monoclinic Pt₃Se₂Te₄ (Cm), Bi substitutional on Te (Bi_Te) (site 1 of 4), 4.17% Bi
functional: DFT (PBE)
lattice constant a: 12.71 angstrom
b: 4.003 angstrom
unit-cell edge length c: 8.790 angstrom
mean distance between the dopant and its 3 nearest neighbours: 2.784 angstrom
relative change in volume per atom: 0.102 %

MgPb3O4 (P4mm)
functional: rev-vdW-DF2
lattice constant a: 4.016 angstrom
unit-cell edge length c: 9.286 angstrom

trigonal Sn₂SiGe₃ (P3m1), Bi substitutional on Sn (Bi_Sn) (next to 3 Ge and 1 Sn), 1 in 12
functional: DFT (PBE)
lattice constant a: 4.211 angstrom
unit-cell edge length c: 21.44 angstrom
mean distance between the dopant and its 4 nearest neighbours: 2.819 angstrom
relative change in volume per atom: 0.922 %

orthorhombic Ru₁₁Pt (Pmm2), Fe substitutional on Ru (Fe_Ru) (site 1 of 7), 4.55% Fe
functional: DFT (PBE)
lattice constant a: 2.722 angstrom
b: 12.93 angstrom
unit-cell edge length c: 4.718 angstrom
mean distance between the dopant and its 12 nearest neighbours: 2.688 angstrom
relative change in volume per atom: -0.583 %